Calculated properties

Within scalar-relativistic r²SCAN, a pair of neutral P and Sb atoms in vacuum (lowest electronic state found, classical scattering, repulsive part of the potential, P projectile on a stationary Sb target, lab-frame energy) (remark: not checked against measurements) is found to have a nuclear stopping cross section (at 125 eV) of 169 eV Å², a nuclear stopping cross section (at 376 eV) of 301 eV Å² and a nuclear stopping cross section (at 1254 eV) of 523 eV Å².
The initial uptake of tricarbonyl(trimethylenemethane)ruthenium after the inhibitor N,N-dimethylaniline (100 Pa; a full layer wherever it stays) on clean Ru(0001) vs. amorphous SiO2 with 4.1 OH/nm² (precursor supplied at 10 Pa) was studied in transition-state theory on optB88-vdW//r²SCAN+rVV10 (no better than guessing on published processes) (remark: r2SCAN+rVV10 missed its lab check on sticking probabilities; first steps on ideal surfaces, not a film's selectivity; one patch of a glass that a learned potential made; the reference surface relaxed to a lower form; the slab has a lower form; this approach missed its lab check on selectivity; uptake on Ru(0001) is rough), where its log10 of the uptake rate on Ru(0001) over that on SiO2 (150 °C) equals -9.9.